Simulation summary

MgBe5N4 (space group P2/m) | HSE | net magnetic moment: 0.00 μB/atom